Simulation summary

According to LDA, orthorhombic MnIrRhSn (space group Pmmm, orthorhombic) (remark: not the ground state) has an electronic density of states near the Fermi level (within about 0.2 eV) of 0.678 states/eV per atom, a mean Fermi speed of 3.209 10⁵ m/s, a spin polarisation near the Fermi level of 30.96 % and a largest on-site spin moment of 3.408 μ_B. According to AM05, tetragonal MgLa$_2$Zn$_3$Al$_4$ (space group P$\bar{4}$m2, tetragonal) has an electronic density of states near the Fermi level (within about 0.2 eV) of 0.299 states/eV per atom. At the HSE06 level, orthorhombic Mn$_2$Fe$_2$HfZrSi$_4$ (space group C222, orthorhombic) shows an electronic density of states near the Fermi level (within about 0.2 eV) of 0.282 states/eV per atom, a spin polarisation near the Fermi level of -18.59 % and a largest on-site spin moment of 3.592 μ_B. At the OFR2 level, hexagonal tantalum disilicide shows an electronic density of states near the Fermi level (within about 0.2 eV) of 0.325 states/eV per atom. According to HSE06, rhombohedral In$_4$BAs$_4$Sb (space group R3m, rhombohedral) (3 GPa) (remark: doubtful) has an electronic density of states near the Fermi level (within about 0.2 eV) of 0.064 states/eV per atom. At the PBEsol+U+SOC level, BaCa3Zn2 (space group P4mm) shows an electronic density of states near the Fermi level (within about 0.2 eV) of 0.847 states/eV per atom. According to optB88-vdW, SrRh3Zn2 (space group P6/mmm) has an electronic density of states near the Fermi level (within about 0.2 eV) of 1.133 states/eV per atom. According to r²SCAN, hexagonal CuMgAs (space group P6$_3$mc, hexagonal) has an electronic density of states near the Fermi level (within about 0.2 eV) of 0.062 states/eV per atom.